Simulation summary

| Formula | System | Theory | Remark | log10 θ_eq of the intact molecule at 250 °C, neglecting reactions |
|---|---|---|---|---|
| amorphous SiO2 with 4.1 OH per nm² | HfCl4 adsorbed on a full inhibitor layer of butyltrihydroxysilane (bound by Si(nBu)(OH)3 + H* → SiC4H11O2* + H2O; 2.8 per nm²), less one molecule per cell,, 1.45 nm² cell, gas at 10 Pa | transition-state theory on r2SCAN+rVV10 | not checked against measurements; one patch of a glass that a learned potential made; the slab has a lower form; with estimated vibrations | 0.0 |